compound; symmetry; method; enthalpy of formation [eV/atom]
Fe1 Ir4; No. 87; DFT (r2SCAN); -0.1